Simulation summary

pristine TiN(100), tricarbonyl(trimethylenemethane)ruthenium adsorbed on a full inhibitor layer of imidazole (bound by imidazole → C3H3N2* + ½ H2; 3.9 per nm²), less one molecule per cell,, 1.78 nm² of surface per supercell
functional: transition-state theory on rev-vdW-DF2//r2SCAN+rVV10
remark: not checked against measurements; with estimated vibrations
Arrhenius activation energy of molecular desorption at 250 °C: 1.05 eV
base-10 logarithm of the rate constant for desorption of the intact molecule in s⁻¹ at 150 °C: 6.9
base-10 logarithm of the rate constant for desorption of the intact molecule in s⁻¹ at 250 °C: 9.3
base-10 logarithm of the rate constant for desorption of the intact molecule in s⁻¹ at 350 °C: 10.9

Cu (111), bare, reaction SiMe2Cl2 → SiMe2Cl* + Cl* (SiMe2Cl2 = dichlorodimethylsilane), 0.88 nm² of surface per supercell
functional: r2SCAN+rVV10
remark: this method missed its lab check on barriers
transition-state energy relative to the adsorbed state: 0.89 eV
transition-state energy relative to the separated reactants: 0.34 eV

amorphous HfO2 with 6.7 OH per nm², reaction O-H* + Hf(OiPr)4 → O-Hf(OiPr)3* + iPrOH (Hf(OiPr)4 = tetraisopropoxohafnium) at a full inhibitor layer of bis(dimethylamino)dimethylsilane (bound by SiMe2(NMe2)2 + H* → SiC4H12N* + C2H7N; 1.7 per nm²), 1.19 nm² cell, gas at 10 Pa
functional: transition-state theory on ωB97M-V//r2SCAN+rVV10
remark: not checked against measurements; a surface atom is drawn up, over an unknown barrier; from a constrained structure, not a true saddle; one patch of a glass that a learned potential made; the top may be a constrained point on the way into the layer; with estimated vibrations
log10 of the back-reaction rate constant in s⁻¹ at 250 °C: 8.3
lg of the reactive collision probability at the surface at 250 °C: -11.5

amorphous SiO2 surface bearing 4.1 OH groups per nm², reaction O-[C5H10F3Si]* + Ru(EtCp)2 → O-Ru(EtCp)* + [C5H10F3Si]EtCp (Ru(EtCp)2 = bis(ethylcyclopentadienyl)ruthenium) at a full inhibitor layer of (dimethylamino)dimethyl(3,3,3-trifluoropropyl)silane (bound by SiMe2(C2H4CF3)(NMe2) + H* → SiC5H10F3* + C2H7N; 2.1 per nm²), 1.45 nm² of surface per supercell
functional: r2SCAN+rVV10
remark: one patch of a glass that a learned potential made; the slab has a lower form
transition-state Bader charge of the reacting O atom: -1.60 e
transition-state Bader charge of the reacting Si atom: 2.87 e
transition-state Bader charge of the reacting Ru atom: 0.76 e
transition-state Bader charge of the reacting C atom: -0.61 e

Ru (0001), bare, reaction Ru(EtCp)2 → C14H17Ru* + H* (by C-H scission; Ru(EtCp)2 = bis(ethylcyclopentadienyl)ruthenium) at a full inhibitor layer of CF3C2H4SH (bound by CF3C2H4SH → C3H4SF3* + ½ H2; 5.7 per nm²), 1.57 nm² of surface per supercell
functional: r2SCAN+rVV10
remark: not checked against measurements; from a constrained structure, not a true saddle
transition-state energy relative to the separated reactants: 6.38 eV
transition-state energy relative to the adsorbed state: 6.94 eV
transition-state energy difference between the inhibited and uninhibited surfaces (inhibited − uninhibited, each at its best site): 8.67 eV

Mo(110), with half a layer of O in threefold hollows (2×1), reaction [C4H9S]* + MoO2Cl2 → Cl* + [C4H9S]MoO2Cl at a full inhibitor layer of butanethiol (bound by BuSH → C4H9S* + ½ H2; 5.0 per nm²), less one molecule per cell,, 1.82 nm² cell, gas at 10 Pa
functional: transition-state theory on optB88-vdW//r2SCAN+rVV10
remark: not checked against measurements; from a constrained structure, not a true saddle; the products lie above the transition state; the reference layer relaxed to a lower form; the top may be a constrained point on the way into the layer; with estimated vibrations
Arrhenius activation energy of the reaction from the adsorbed state at 400 °C: 0.18 eV
log10 of the forward rate constant from the adsorbed state (s⁻¹) at 400 °C: 10.5
log10 of the back-reaction rate constant in s⁻¹ at 400 °C: 11.4
lg of the reactive collision probability at the surface at 400 °C: -5.8

W (110), bare, reaction MoO2Cl2 → MoO2Cl2* (between the inhibitors) at a full inhibitor layer of ethanol (bound by EtOH → C2H5O* + ½ H2; 6.7 per nm²), less one molecule per cell,, 1.48 nm² of surface per supercell
functional: r2SCAN+rVV10
remark: not checked against measurements; the inhibitors move aside, over an unknown barrier; the reference layer relaxed to a lower form; the top may be a constrained point on the way into the layer
transition-state energy relative to the separated reactants: -0.64 eV

Si(100)-(2×1), with one Cl on each dimer atom, reaction Cl* + Hf(NEtMe)4 → NEtMe* + HfCl(NEtMe)3 (Hf(NEtMe)4 = tetrakis(ethylmethylamido)hafnium), 1.18 nm² cell, gas at 10 Pa
functional: transition-state theory on HSE06-D3(BJ)//r2SCAN+rVV10
remark: r2SCAN+rVV10 missed its lab check on sticking probabilities; a lower path may exist; an electron probably moves on adsorption; crowded by its periodic images
log10 of the site-normalized net reaction rate in s⁻¹ at 150 °C, with competing channels neglected: -13.6
log10 of the site-normalized net reaction rate in s⁻¹ at 250 °C, with competing channels neglected: -12.0
log10 of the site-normalized net reaction rate in s⁻¹ at 350 °C, with competing channels neglected: -10.9
log10 of the site-normalized net reaction rate in s⁻¹ at 450 °C, with competing channels neglected: -10.0

β-Si3N4(0001) with a mixed termination of Si-H at 6.0 nm⁻² and NH at 6.0 nm⁻², reaction N-H* + RuCp2 → N-Ru(C5H5)* + CpH (RuCp2 = bis(cyclopentadienyl)ruthenium), 1.50 nm² of surface per supercell
functional: rev-vdW-DF2//r2SCAN+rVV10
remark: not checked against measurements; other bonds change too; the gaseous product is hardly bound there
energy of the adsorbed products relative to the separated reactants: 2.28 eV

native cobalt oxide, modelled as wurtzite CoO(0001) with 5.7 bridging OH/nm², full inhibitor layer of ethanol (bound by EtOH + OH* → C2H5O* + H2O), 1.40 nm² supercell, coverage of 5.7 molecules/nm²
functional: r2SCAN+rVV10
mean d_O-Co at the adsorbate-surface interface: 2.09 Å
mean Bader charge of the largest adsorbed fragment of a molecule: -0.69 e
μ_cell(inhibited) − μ_cell(uninhibited), positive for the positive end outward: 0.54 e Å